Simulation summary

At the DFT-LDA level, a sheet of BiSbTe2Se (remark: doubtful: it includes the strain energy of another functional's geometry) shows a mixing enthalpy ΔH_mix with respect to Bi₂Te₂Se and Sb₂Te₂Se in the same 2D structure of 1.172 meV/atom.